HSE06 predicts that tetragonal (P42/nmc) HfO2 with Gd on 12.5% of the cation sites and compensating vacancies on 3.12% of the O sites (stress-free, one quasi-random Hf28Gd4O62 cell) (remark: not checked against measurements; the tetragonal cell is distorted, and is tetragonal only on average; the cell is held, and may deform if free) has a mean optical permittivity of 4.35.

r2SCAN-D4/SMD//B3LYP-D4 with no outer waters predicts that the aqueous conversion of [In(NO3)2(H2O)4]⁺ (octahedral, singlet, ligand bound by 2 O) to [In(NO3)2(H2O)4]⁺ (pentagonal bipyramidal, singlet, ligand bound by 3 O) (ligand, in any protonation state: nitrate) (remark: not checked against measurements) has a standard Gibbs energy change at 25 °C of -10.9 kJ/mol.